Computed values

a SrTiO$_3$–LaAlO$_3$ perovskite superlattice with (001) orientation (P4bm symmetry, alternating blocks of 1 and 1 cation planes, mechanically free) was studied in r2SCAN+rVV10 (remark: not checked against measurements), where its effective coordination number (ECN) of lanthanum equals 10.8, its largest deviation of La from its ideal lattice site equals 0.14 Å, its mean bond distance around Ti equals 1.944 Å, its length of the shortest bond to any titanium atom equals 1.893 Å, its effective coordination number (ECN) of titanium equals 6 and its largest deviation of Ti from its ideal lattice site equals 0.05 Å.
tetragonal (P42/nmc) HfO2 with La on 6.25% of the cation sites, Sc on 6.25% of the cation sites and compensating vacancies on 3.12% of the O sites (stress-free, one quasi-random Hf28La2Sc2O62 cell) was studied in r2SCAN+rVV10 (remark: the tetragonal cell is distorted, and is tetragonal only on average), where its effective CN of La equals 7.2, its mean bond length around La equals 2.450 Å, its effective CN of Hf equals 6.7, its mean bond length around Hf equals 2.136 Å, its effective CN of Sc equals 6.3 and its mean bond length around Sc equals 2.134 Å.
monoclinic P21/c ZrO$_2$ with 6.25% cation-site La doping and 1.56% of O sites vacant for charge compensation (coherent with the (001) plane of the polar phase at 0% biaxial strain, in its own most stable orientation, one SQS supercell (Zr$_{30}$La$_2$O$_{63}$)) was studied in r2SCAN+rVV10, where its effective CN of La equals 6.1, its mean bond length around La equals 2.365 Å, its effective CN of Zr equals 6.6, its mean bond length around Zr equals 2.141 Å, its effective CN of O equals 3.3 and its mean bond length around O equals 2.146 Å.
Within r2SCAN+rVV10, La-doped tetragonal (P42/nmc) ZrO$_2$ with La on 6.25% of cation sites and compensating vacancies on 1.56% of O sites (zero stress, one Zr$_{30}$La$_2$O$_{63}$ special quasirandom structure (SQS)) is found to have an effective CN of La of 7.2, a mean bond length around La of 2.415 Å, an effective CN of Zr of 6.6, a mean bond length around Zr of 2.152 Å, an effective CN of O of 3.3 and a mean bond length around O of 2.160 Å.
Within r2SCAN+rVV10, a Ruddlesden-Popper Sr$_3$Ti$_2$O$_7$ supercell (2 f.u.) containing 2 La on the Sr sublattice and 2 Sc on the Ti sublattice (lowest in energy of the arrangements tried, relaxed to σ$_{ij}$ = 0, P$\bar{1}$ space group) (remark: not checked against measurements) is found to have an effective coordination number (ECN) of lanthanum of 6.8, a largest deviation of La from its ideal lattice site of 0.11 Å, a mean bond distance around Ti of 1.953 Å, a length of the shortest bond to any titanium atom of 1.909 Å, an effective coordination number (ECN) of titanium of 5.9 and a largest deviation of Ti from its ideal lattice site of 0.04 Å.
Within r2SCAN+rVV10, antipolar orthorhombic (Pbca) Hf0.5Zr0.5O2 with La on 6.25% of the cation sites and compensating vacancies on 1.56% of the O sites (clamped to the polar phase's (001) plane at -3% biaxial strain, in its own lowest orientation, one quasi-random Hf15Zr15La2O63 cell) is found to have an effective CN of La of 6.4, a mean bond length around La of 2.381 Å, an effective CN of Hf of 6.7, a mean bond length around Hf of 2.127 Å, an effective CN of Zr of 6.6 and a mean bond length around Zr of 2.140 Å.
tetragonal (P42/nmc) Hf$_{0.5}$Zr$_{0.5}$O$_2$ co-doped with 12.5 at.% La and 12.5 at.% Ta (cation basis) (zero stress, one Hf$_{12}$Zr$_{12}$La$_4$Ta$_4$O$_{64}$ special quasirandom structure (SQS)) was studied in r2SCAN+rVV10 (remark: the tetragonal cell is distorted, and is tetragonal only on average), where its effective CN of La equals 7.8, its mean bond length around La equals 2.431 Å, its effective CN of Hf equals 6.8, its mean bond length around Hf equals 2.149 Å, its effective CN of Zr equals 6.6 and its mean bond length around Zr equals 2.148 Å.
Within r2SCAN+rVV10, monoclinic (P21/c) HfO2 with La on 18.8% of the cation sites and compensating vacancies on 4.69% of the O sites (stress-free, one quasi-random Hf26La6O61 cell) is found to have an effective CN of La of 6.5, a mean bond length around La of 2.397 Å, an effective CN of Hf of 6.3, a mean bond length around Hf of 2.120 Å, an effective CN of O of 3.1 and a mean bond length around O of 2.142 Å.
La-doped tetragonal (P42/nmc) Hf$_{0.5}$Zr$_{0.5}$O$_2$ with La on 12.5% of cation sites and compensating vacancies on 3.12% of O sites (coherent with the (111) plane of the polar phase at 0% biaxial strain, in its own most stable orientation, one SQS supercell (Hf$_{14}$Zr$_{14}$La$_4$O$_{62}$)) was studied in r2SCAN+rVV10 (remark: the tetragonal cell is distorted, and is tetragonal only on average), where its effective CN of La equals 7.6, its mean bond length around La equals 2.445 Å, its effective CN of Hf equals 6.7, its mean bond length around Hf equals 2.140 Å, its effective CN of Zr equals 6.6 and its mean bond length around Zr equals 2.150 Å.
Within r2SCAN+rVV10, La,Si-codoped polar orthorhombic (Pca2_1) Hf$_{0.5}$Zr$_{0.5}$O$_2$ with La on 6.25% and Si on 3.12% of the cation sites and compensating vacancies on 1.56% of the O sites (zero stress, one Zr$_{15}$Hf$_{14}$La$_2$SiO$_{63}$ special quasirandom structure (SQS)) is found to have an effective CN of La of 6.9, a mean bond length around La of 2.395 Å, an effective CN of Hf of 6.5, a mean bond length around Hf of 2.126 Å, an effective CN of Zr of 6.6 and a mean bond length around Zr of 2.144 Å.
Within r2SCAN+rVV10, Pca2₁ HfO$_2$ with 6.25% La on cation sites, compensated by vacancies on 1.56% of O sites ((111) film, ε$_{xx}$ = ε$_{yy}$ = -3%, single SQS cell (Hf$_{30}$La$_2$O$_{63}$)) is found to have an effective CN of La of 6.9, a mean bond length around La of 2.387 Å, an effective CN of Hf of 6.6, a mean bond length around Hf of 2.107 Å, an effective CN of O of 3.3 and a mean bond length around O of 2.111 Å.
Within r2SCAN+rVV10, a rutile cell of 8 TiO$_2$ formula units with substitution of 2 La for Ti and 2 Cl for O (most stable arrangement identified, P1 cell fully relaxed at 0 GPa) (remark: not checked against measurements; the rutile cell is probably only metastable; the rutile cell is partly reconstructed) is found to have an effective coordination number (ECN) of lanthanum of 5.2, a largest deviation of La from its ideal lattice site of 0.83 Å, a largest deviation of O from its ideal lattice site of 0.72 Å and a largest deviation of Cl from its ideal lattice site of 0.36 Å.